Simulation summary

Q: What does r²SCAN+rVV10 give for the band of the O-H stretch of hydrogen-bonded OH bonded to Si (the higher in wavenumber of 2 such; one mode per cell) at the reacting site after the step O-SiMe3* + ZrCp(NMe2)3 → O-Zr(C5H5)(NMe2)2* + SiMe3(NMe2) (earlier: SiMe3(NMe2) binds at O-H and loses NMe2 as HNMe2) on Q³ α-cristobalite SiO2(101) surface (4.9 SiOH nm⁻²) (A_cell = 1.6 nm²) (remark: such values missed their lab check in r2SCAN+rVV10; the product may have lower forms; rough for a hydrogen-bonded group)?
A: The anharmonic wavenumber (Morse estimate) is 3309 cm-1.